Computed values

Compound; Space group; Case; Theory; Result; experiment
strontium niobium nitride Sr2NbN3; C2/c, no. 15; -; r2SCAN; mean atomic volume 17.7 A^3/atom; -
dysprosium yttrium sulfide Dy3Y2S7; C2/m, no. 12; -; r2SCAN; "crystal elongation from the Wulff construction 1.02; flatness of the Wulff construction 1.073; proportion of the equilibrium particle surface occupied by the dominant facet type 56 %; Wulff-averaged surface energy 0.70 J/m^2; formation energy of a 5 nm nanoparticle -2.262 eV atom⁻¹; Wulff crystal sphericity 0.86"; -
Ti2Ni-type RhHf2; -; -; r²SCAN+rVV10; mean atomic volume 19.2 A^3/atom; -
cesium gallium telluride CsGaTe2; I-42d, no. 122; no spin; r2SCAN; "shear modulus 9.8 GPa; Young's modulus (Y) 25.2 GPa"; -
Cu2HfGa; P63/mmc; (11-23) surface; r2SCAN; electron work function 4.15 eV; -
L10 MnIr; P4/mmm; -; r2SCAN; "largest site-resolved magnetic moment 3.42 μB; magnetisation μ_0M 0.00 T; spin polarization ratio at the Fermi energy (absolute value) 0.00 %; energy change from FM to the most stable non-FM ordering -185 meV per magnetic atom"; -
intermetallic Sc6Rh2Sn; Immm, no. 71; (101) facet; r2SCAN; surface energy γ 1.31 J/m^2; -
intermetallic CaPd6Bi; P4/mmm, no. 123; -; revTPSS; mean atomic volume 16.7 A^3/atom; -
intermetallic LaMgRh; Pnma, no. 62; -; r2SCAN; net magnetic moment μ 0.00 Bohr magnetons per atom; -
intermetallic Ag5Sn2; C2/c, no. 15; -; r2SCAN; "density 9.52 g/cm^3; energy above the convex hull of competing phases 62 meV atom⁻¹; crystal binding energy relative to isolated atoms 2.92 eV atom⁻¹; electronic density of states at the Fermi level N(E_F) 0.28 per eV per atom"; -
KAsSe2; Cc, no. 9; -; HSE06; "calculated smallest direct gap 2.42 eV; calculated E_gap with SO coupling 2.27 eV"; -
intermetallic Ba6Mg23; Fm-3m, no. 225; -; r²SCAN+rVV10; "shear modulus 18 GPa; Young's modulus (Y) 43 GPa"; -
bismuth titanium tungsten oxide Bi16Ti15WO56; P-1, no. 2; -; r2SCAN; "density 7.55 g/cm^3; energy above the convex hull of competing phases 59 meV atom⁻¹; crystal binding energy relative to isolated atoms 5.46 eV atom⁻¹"; -
SrTiP2O8; C2/c, no. 15; -; r²SCAN+rVV10; bulk elastic modulus 78 GPa; -
scandium titanium nitride ScTiN2; C2/m, no. 12; (31-1) facet, slab: large; r2SCAN; "adsorption energy E_ads of H at the r2SCAN level 0.29 eV; energy of adsorption of OH (r²SCAN meta-GGA) -1.13 eV; r2SCAN adsorption energy of H relative to that of OH 1.42 eV"; -
AgInS2; P3m1; -; r2SCAN; "density 5.49 g/cm^3; energy above the convex hull of competing phases 31 meV atom⁻¹; crystal binding energy relative to isolated atoms 3.33 eV atom⁻¹"; AgInS2 (chalcopyrite, I-42d): density = 4.97 g/cm³
thulium silver telluride TmAgTe2; P-42_1m, no. 113; -; r2SCAN; ΔE_f -1.06 eV atom⁻¹; -
barium niobium vanadium oxide Ba2NbVO6; I4/mmm, no. 139; neutral vacancy on the oxygen sublattice, O-rich; r2SCAN; E_f 5.22 eV; -
HfSnTe4; Cmc21; -; rev-vdW-DF2; "density 7.11 g/cm^3; energy above the convex hull of competing phases 43 meV atom⁻¹"; -
magnesium beryllium tin arsenide MgBeSn2As4; I-42m, no. 121; -; r²SCAN+rVV10; net magnetic moment μ 0.00 Bohr magnetons per atom; -
Mg2TeSe; R3m; interstitial Ag; the study of a defect (r²SCAN+rVV10, against HSE06's band edges); "E_f(defect) at E_F = (E_V + E_C)/2 for the most favorable chemical potentials 1.04 eV; interstitial E_f at E_F = E_g/2 (elemental chemical potential) 1.04 eV"; -
rhombohedral bismuth triselenide; -; -; HSE06; "calculated smallest direct gap 0.69 eV; calculated E_gap with SO coupling 0.10 eV"; band gap = 0.3 eV (298 K), band gap = 0.27 eV (tetradymite, 298 K)
CaMgGa3; I-4m2; no spin; r²SCAN+rVV10; "density 4.46 g/cm^3; crystal binding energy relative to isolated atoms 3.07 eV atom⁻¹; electronic density of states at the Fermi level N(E_F) 0.215 per eV per atom"; -
barium bismuth oxide BaBi2O6; P-31m, no. 162; -; a fit to the RPA's screening (on r²SCAN's bands); inverse screening length 1.29 Å⁻¹; -